DFT results

We ran HSE06 ΔSCF on r²SCAN+rVV10 geometries on a surface Hf atom (bonded to 4 O, and to O of the adsorbate; 0.8 Å below the adsorbate-free surface's top heavy atom) beside intact adsorbed CO on bare monoclinic HfO2(001) (coverage 0.95 per nm²) (remark: its lab check passed, but had no case like this; the surface is metastable, as it has a lower form; a bond of the surface opens; less sure for a transition metal in a compound) and found that its binding energy offset of the hafnium 4f7/2 photoemission peak from the substrate's own peak is 0.10 eV.